Computed values

r2SCANh+D4 predicts that Cd-site Ag (Ag_Cd) (3-fold site) in KCd4P3 (R-3m, rhombohedral) (under -3% of biaxial strain in the (0001) plane, 25% Ag) (remark: doubtful) has a total magnetization of the cell of 0.250 μB and a highest spin magnetic moment among all atomic sites of 0.068 μB.
optB88-vdW predicts that a (010)-oriented Mn2Fe3 surface (Fmmm, orthorhombic) (5.9 Å film) (remark: doubtful) has a D(E) averaged from about 0.2 eV below to about 0.2 eV above EF of 1.464 states/eV per atom, a spin polarization near EF of 9.50 % and a highest spin magnetic moment among all atomic sites of 2.361 μB.
LDA predicts that NbWMoS6 (Cm) has a computed band-gap energy of 0.00 eV.
LDA predicts that Sc-site Hf (Hf_Sc) in cubic scandium nitride (1 in 16) has a D(E) averaged from about 0.4 eV below to about 0.4 eV above EF of 0.069 states/eV per atom.
LDA predicts that a (110)-oriented Li2AgSn surface (Fm-3m, cubic) (8.9 Å film) has a work function Φ of 3.78 eV.
revPBE predicts that Re2N (P63/mmc, hexagonal) has a D(E) averaged from about 0.2 eV below to about 0.2 eV above EF of 0.372 states/eV per atom.
PBEsol gives a 2D slab of In2GaSe2S (remark: doubtful: it includes the strain energy of another functional's geometry) a mixing enthalpy ΔH_mix with respect to In2GaSe3 and In2GaS3 in the same 2D structure of 0.739 meV per atom.
PBEsol gives the (010) surface of GeSiO4 (Cmmm) (9.2 Å film) a surface energy of 1.24 J/m^2.
PET-OMat-S (machine-learned potential) gives the (100) surface of CaNi2Si2 (I4/mmm) (6.0 Å film) a surface energy of 1.29 J/m^2.
r2SCAN+rVV10 predicts that the (001) surface of B20 NiSi (P213) (8.9 Å film) (remark: doubtful: it includes the strain energy of another functional's geometry) has a surface energy of 1.20 J/m^2.
PBEsol predicts that a neutral Mo vacancy in ZrMoN2 (P-6m2) (32-atom cell) has a D(E) averaged from about 0.4 eV below to about 0.4 eV above EF of 0.425 states/eV per atom.
HSE06 gives K2LiP (Cmcm, orthorhombic) a computed band-gap energy of 1.53 eV.